Simulation summary

- CdCaPH in P63mc, hexagonal, (0001)-plane biaxial strain: -1%: TASK directionally averaged hole effective mass (harmonic mean) 0.593 mₑ
- Al4CuIr2 in R-3m, rhombohedral: BLYP (remark: doubtful: it includes the strain energy of another functional's geometry) formation enthalpy -0.78 eV/atom
- PS2 in C2/m, monoclinic, at the lattice parameters of AsS2: rev-vdW-DF2 electron band mass 0.51 mₑ
- Nb5Hf2 in I4/mmm, tetragonal: SevenNet-0 (machine-learned potential) lowest optical-branch frequency at the BZ center (negative for an imaginary mode) 31.94 cm^-1
- Fe3Pt2Ni in C2/m, at 6 GPa: HSE12s magnetic moment per atom 1.91 μ_B/atom
- Al4InAs4Sb in I-4m2, tetragonal, (001)-plane biaxial strain: +1.6%: TASK electron band mass 0.19 mₑ
- NbCo2Sb in Fm-3m: PBEsol mean density of states in a window of roughly ±0.2 eV centred on EF 1.377 states/eV per atom, average Fermi velocity 1.927 10⁵ m/s, spin polarization around the Fermi energy -37.85 %, largest on-site spin moment 0.264 Bohr magnetons
- V5NbC3 in P31m, trigonal: r2SCAN formation enthalpy -0.56 eV/atom
- ordered PbS0.25Se0.75 in R-3m, rhombohedral: r2SCAN B0 53 GPa
- HCl in Pnma, orthorhombic, at 1.5 GPa: LDA electron band mass 0.67 mₑ
- PtTaSe3Te in Cm, monoclinic: r²SCAN+rVV10 mean density of states in a window of roughly ±0.2 eV centred on EF 0.552 states/eV per atom
- NbCsRb2O4 in I-42m, tetragonal, +1.5% shear deformation between [001] and [100]: evGW0@r²SCAN calculated minimum direct band gap 5.465 eV
- CoRu7 in Fm-3m, cubic, (001)-plane biaxial strain: +1.6%: HSE12 calculated energy gap 0.00 eV
- Ca2Cu5Al2 in P4/mmm: PBEsol+SOC (remark: doubtful) mean density of states in a window of roughly ±0.2 eV centred on EF 0.498 states/eV per atom
- MgSnPb3Te5 in R3m, rhombohedral: r2SCAN electron band mass 0.16 mₑ
- ZrTiGe2O8 in I-4, +2.4% biaxial strain in the (001) plane, other dimensions held: TM (remark: doubtful) electron band mass 7.35 mₑ